At the LAK level, Ba<sub>2</sub>CrNbSO<sub>5</sub> (I4mm, no. 107) (remark: not the ground state; doubtful: it includes the strain energy of another functional's geometry) shows an energy relative to the composition-weighted average of Ba<sub>2</sub>CrNbO<sub>6</sub> and Ba<sub>2</sub>CrNbS<sub>6</sub> in their Fm-3m forms of 135.4 meV/atom.